Simulation summary

* triclinic Hf2SnSiO8 (space group P-1, no. 2): PBE0 computed VBM–CBM gap 5.48 eV